{"formula": "clean (1̄11)-oriented monoclinic ZrO₂ surface", "case": "N atom (in C3H10NSi; bonded to H and Si, and to 2 Zr of the surface) of reacted SiMe3(NHSiMe3) (split into C3H9Si (on O) and C3H10NSi (on Zr)), at a coverage of 0.75/nm²", "xc": "r2SCAN+rVV10", "remark": "other products may be lower", "nitrogen–hydrogen bond length [Å]": 1.02, "nitrogen–silicon bond length [Å]": 1.76, "length of the shortest bond from nitrogen to surface zirconium [Å]": 2.33, "longest N–Zr bond length to the surface [Å]": 2.48, "height above the topmost non-hydrogen atom of the adsorbate-free surface [Å]": 0.6}
{"formula": "cyclo[C(C(CH)(CH₂))CCHC(CH₃)CHCH]* + O* → cyclo[C(C(CH)(CH₂))CCHC(CH₂)CHCH]* + OH* on Ru(101̄5)", "xc": "harmonic transition-state theory on optB88-vdW//rev-vdW-DF2", "remark": "the same calculation in rev-vdW-DF2 missed its lab check on barriers", "base-10 logarithm of the per-site forward rate constant in s⁻¹ at 200 °C and unit coverages": -3.9, "base-10 logarithm of the per-site forward rate constant in s⁻¹ at 300 °C and unit coverages": -0.9, "base-10 logarithm of the per-site forward rate constant in s⁻¹ at 400 °C and unit coverages": 1.1, "log10 of the reverse rate constant in s⁻¹ at 300 °C, per site at unit coverages": -0.9}
{"formula": "aqueous conversion of [Ag(C6H5N3)(H2O)3]⁺ (roughly tetrahedral, singlet, ligand bound by 1 ring N, protonated at ring N) to [Ag(C6H5N3)(H2O)2]⁺ (T-shaped, singlet, ligand bound by 1 ring N, protonated at ring N)", "case": "balanced by liquid water; ligand, in any protonation state: benzotriazole", "xc": "LC-ωPBE-D3(BJ)/SMD//B3LYP-D4 with no outer waters", "remark": "not checked against measurements; a structure keeps a stray imaginary mode", "standard free energy change ΔG° at 25 °C [kJ/mol]": -25.0}
{"formula": "Os", "sg": "P63/mmc", "case": "free-standing 0.46 nm diameter [0001] nanowire, 5 atoms per repeat", "xc": "PBEsol on rescaled r2SCAN geometries", "remark": "the relaxation wasn't fully converged; functionals differ widely on its moments", "maximum atomic magnetic moment [Bohr magnetons]": 0.32, "lowest site magnetic moment (largest moment taken as positive) [Bohr magnetons]": -0.02, "sum of local magnetic moments per 5-atom cell [Bohr magnetons]": 0.36}
{"formula": "rhombohedral LaAlO3", "sg": "R-3c", "case": "vacancy of La next to a vacancy of O, in its lowest form at each charge", "xc": "HSEsol", "remark": "rough, as the host's stress is far from linear; not checked against measurements", "defect relaxation volume in charge state -1 at EF = E_VBM [Å3]": -0.8, "V_rel (q = -1, EF = CBM) [Å3]": 1.0, "dE_f/dε_∥ ((001) biaxial strain, tension positive, charge state -1, EF = E_VBM) [meV/%]": 89, "lowest slope of formation energy vs. tensile strain among defect orientations, uniaxial stress along [100], charge -1, Fermi level at the valence band maximum [meV/%]": -56, "upper limit over orientations of the formation energy vs. tensile strain slope, uniaxial stress along [100], charge -1, Fermi energy at the valence band edge [meV/%]": 53}
{"formula": "Σ51 (1 1 10)[1-10] symmetric tilt grain boundary in bcc W", "xc": "GGA-PBEsol", "remark": "not checked against measurements", "work of separation (W_sep) [J/m^2]": 6.34}
{"formula": "reaction Mo(CH2CHCH2)Cp(CO)2* → Mo(cyclo[CCHCHCHCH])(CH2CHCH2)(CO)2* + H* on Mo(110) precovered with 2.9 CH2CHCH2 per nm²", "case": "slab area 1.75 × 10⁻¹⁴ cm² per cell", "xc": "rev-vdW-DF2", "remark": "this method missed its lab check on clean surfaces' barriers; the layer rearranges into a higher form than its reference, and a lower one may exist; the search may have missed a lower arrangement of the layer", "transition-state energy referenced to the vapor-phase reactant [eV]": -1.38, "coverage-induced shift of the transition-state energy from its clean-surface value, both relative to the gas phase [eV]": 2.85}
{"formula": "4H-CSi", "sg": "P6₃mc, #186", "case": "substitutional F on the C site, 4H polytype, charge +2, spin 1/2, on the quasi-cubic site of C, about Cs symmetry, nucleus: Si with 4 C at 1.87 to 1.91 Å, 2.88 Å from the atom with the most spin, mean of 2 alike", "xc": "PBEsol on HSE06 geometries", "remark": "this charge is never the stable one; rough, as it's sensitive to the k-mesh; the isotropic part lacks core polarization", "isotropic ²⁹Si hyperfine parameter A_iso [MHz]": -30.0, "anisotropic part b of the silicon-29 hyperfine interaction (where A∥ = a + 2b) [MHz]": -1.07}
{"formula": "diffusion of the Sc self-interstitial along the coincidence interface of Al3Sc(111) with Si-terminated 3C-SiC(111)", "case": "matched at 4:13 surface cells, rotated by 13.9°, SiC strained by 4.1% and 4.1%", "xc": "GGA-PBEsol", "remark": "the same calculation in r2SCAN missed its lab check; an idealized interface; the defect's lowest form includes an antisite, and might come apart; a path might leave an antisite behind; may depend on the cell's width", "activation energy for migration along [101̄] [eV]": 1.76, "activation energy for migration along [1̄21̄] [eV]": 1.76, "minimum migration barrier over directions, relative to the bulk value [eV]": 0.94, "migration barrier in the easiest direction minus the bulk's, plus the segregation energy [eV]": -1.41}
{"formula": "the gas-phase dissociative electron attachment e⁻ + SbEt3 → SbEt2⁻ + C2H5", "xc": "r2SCAN-D4//ωB97X-D3(BJ)", "remark": "not checked against measurements", "thermochemical threshold at 0 K [eV]": 1.20}
{"formula": "wurtzite ZnO(0001) hydroxylated with 5.6 bridging OH per nm², after substitution of 3.7 OH per nm² by Cl", "case": "removal of one surface atom as ZnCl2(g), periodic surface cell, 1.08 nm² in area", "xc": "RPBE//r2SCAN+rVV10", "remark": "not checked against measurements; an upper bound; the polar slab has an unscreened field", "E_removal (easiest site found, any ligands from the surface) [eV]": 2.34}
{"formula": "Ca and Hf co-doped wurtzite GaN (16.7% and 16.7% of cation sites, respectively)", "case": "(0001) film, +2% biaxial strain, one Ga₃₂Ca₈Hf₈N₄₈ SQS, single-domain", "xc": "GGA-PBEsol", "remark": "not checked against measurements", "stiffness tensor element c11 [GPa]": 220, "stiffness tensor element c12 [GPa]": 106, "stiffness tensor element c13 [GPa]": 99, "stiffness tensor element c33 [GPa]": 177, "stiffness tensor element c44 [GPa]": 71}
{"formula": "amorphous CaMgSi₂O₆ with one added Li atom", "case": "+1 charge state, average over supercells", "xc": "DD-PBE0 on r2SCAN geometries", "remark": "not checked against measurements; a learned potential made the glass", "effective migration barrier over 10 Å, measured from the lowest site [eV]": 1.16}
{"formula": "SiMe3(NMe2) adsorbed on dried amorphous SiO2, with strained, exposed Si and 1.4 free OH per nm²", "case": "undissociated, 0.69 molecules/nm²", "xc": "rev-vdW-DF2//r2SCAN+rVV10", "remark": "the same calculation in r2SCAN+rVV10 missed its lab check; one small patch, and a learned potential made the glass; the surface is metastable, as it has a lower form", "Ead (negative values indicate attraction to the surface) [eV]": -1.71}
{"formula": "HfO₂", "sg": "P2₁/c, #14", "case": "baddeleyite form with β = 100° and a < b < c, stretched by the same strain in all directions in the (010) plane, thickness unconstrained", "xc": "r²SCAN", "remark": "past the first instability in r2SCAN", "εzz at εxx = εyy = 5% [%]": -4.1, "εzz at εxx = εyy = 6% [%]": -4.9, "εzz at εxx = εyy = 7% [%]": -5.8, "εzz at εxx = εyy = 8% [%]": -6.8}
{"formula": "gas-phase dissociative electron attachment e⁻ + Zn(iBu) → Zn + iBu⁻", "xc": "r2SCAN-D4//ωB97X-D3(BJ)", "remark": "not checked against measurements", "thermochemical threshold at 0 K [eV]": 0.67}
{"formula": "Ta in place of one Si atom in the top plane of the Si-terminated IrSi(011) surface", "case": "axes b < a < c", "xc": "rev-vdW-DF2", "signed vertical distance of Ta above the clean slab's top atoms [Å]": 0.44, "Ta displacement from the ideal lattice site [Å]": 0.46, "d_min(Ta–Ir) [Å]": 2.52, "d_min(Ta–Si) [Å]": 2.83, "Bader charge on Ta [e]": 1.20, "greatest distance moved by a host atom [Å]": 0.20}
{"formula": "an isolated pair of neutral Se and Tl atoms", "case": "lowest electronic state found, spin-unrestricted", "xc": "scalar-relativistic ωB97M-V", "remark": "unlike r2SCAN's", "net number of unpaired electrons at 0.4 Å": 3, "net number of unpaired electrons at 0.45 Å": 1}
{"formula": "gas-phase EI fragmentation RuOF₂ + e⁻ → [RuF₂]⁺ + O + 2e⁻", "xc": "ωB97M-V//ωB97X-D3(BJ)", "remark": "not checked against measurements; unsure, as CCSD(T) disagrees", "thermochemical threshold at 0 K [eV]": 14.28}
{"formula": "TeZn", "sg": "F4̄3m, #216", "case": "extrinsic stacking fault on (111), periodic images 57 Å apart", "xc": "HSE06 on r2SCAN geometries", "remark": "a shift away from the gap comes only from the repetition", "computed band-gap shrinkage [eV]": -0.001, "valence band maximum relative to that of the perfect crystal [eV]": 0.006, "conduction band offset relative to the perfect crystal (positive upward) [eV]": 0.007}
{"formula": "MgO", "sg": "Fm-3m", "case": "N on O's site, charge 0, spin 1/2, about D3d symmetry, nucleus: O with 6 Mg at 2.10 to 2.12 Å, 2.96 Å from the atom with the most spin, mean of 6 alike", "xc": "DD-PBE0 on HSE06 geometries", "isotropic ¹⁷O HFCC [MHz]": -6.78, "¹⁷O anisotropic hfi parameter (A∥ − a)/2 [MHz]": -4.11, "¹⁷O quadrupolar coupling constant CQ [MHz]": -0.28, "atomic spin population (Voronoi partitioning) [electrons]": 0.022}
{"formula": "gaseous AuI2", "case": "name: gold diiodide", "xc": "B2GP-PLYP-D3(BJ)//ωB97X-D3(BJ)", "remark": "not checked against measurements; includes a large, rough spin-orbit shift; probably a little low, as the bonds to iodine come out too short", "vertical electron affinity (VEA) [eV]": 3.90, "anion vertical electron detachment energy (VEDE) [eV]": 4.04}
{"formula": "bromellite (BeO)", "case": "substitutional Ge on the Be site, q = +2, defect density 1×10²⁰ cm⁻³, without phonon-carrier scattering, orientational average", "xc": "HSE06 (partly with r2SCAN force constants) + T-matrix and Boltzmann transport", "remark": "the same calculation in r2SCAN missed its lab check on dopants that give free carriers; the defect's scattering is probably a little low", "lattice contribution to thermal conductivity at room temperature including boundary scattering with Lb = 20 nm [W m⁻¹ K⁻¹]": 42.8, "lattice contribution to thermal conductivity at room temperature including boundary scattering with Lb = 100 nm [W m⁻¹ K⁻¹]": 86.7, "lattice contribution to thermal conductivity at room temperature including boundary scattering with Lb = 1000 nm [W m⁻¹ K⁻¹]": 127}
{"formula": "heavily selenium-doped InAs (F-43m, 1.1×10²¹ dopant atoms/cm³ on 6.25% of the arsenic sites)", "case": "periodic impurity array (q = 0), undoped r2SCAN+rVV10 latt. params., w/o SOC", "xc": "LAK on r2SCAN geometries", "remark": "not checked against measurements", "scattering potential of the dopant for conduction electrons (product of cell volume and r.m.s. matrix element, wave vector change 1.03 Å⁻¹, 1.19 eV from the band edge) [eV Å³]": 40}